Simulation summary

Compound	System	Theory	Result
gaseous BCl(OtBu)	name: (tert-butoxo)chloroboron	ωB97M-V//ωB97X-D3(BJ)	Cl 3p share of the extra electron's orbital in the fragmented anion 96 %; root-mean-square radius of the extra electron's orbital in the fragmented anion 1.4 Å
gaseous NH2Cl	name: chloroamine	ωB97M-V//ωB97X-D3(BJ)	Cl 3p share of the extra electron's orbital in the fragmented anion 93 %; N 2p share of the extra electron's orbital in the fragmented anion 6 %; root-mean-square radius of the extra electron's orbital in the fragmented anion 1.5 Å